Al2 Sc1 (Cmmm, orthorhombic); r2SCAN meta-GGA; states at the Fermi level per eV per atom of its element (Sc 3d): 0.74; states at the Fermi level per eV per atom of its element (Al 3p): 0.24